Computed values

According to r2SCAN, HfZr2Pd4As4 in Pm (+0.75% strain applied along the [001] axis) has a cell volume per atom of 18.2 Å³/atom.
At the HSE06+D3(BJ) level, C5H4N2O2 in P2_1/m (under 1 GPa) shows a conduction-band effective mass of 2.51 m₀.
According to r2SCAN, Ru3CoPtNi in P4mm (on the lattice of Fe3CoPtNi) has a total magnetic moment per atom of 0.36 Bohr magnetons per atom.
As measured, Ge2Bi2Te5 (trigonal, P-3m1) has a density of 7.28 g/cm³ (87 K, calculated from lattice parameters). At the HSE06 level, Ge2Bi2Te5 in Cm shows a lattice constant a of 13.72 angstrom, a unit cell dimension b of 6.133 angstrom, a unit-cell edge length c of 9.693 angstrom, a density of 6.718 g/cm³, an average nearest-neighbor distance ⟨dNN⟩ of 2.839 angstrom and a β angle of the conventional unit cell of 133.3 deg.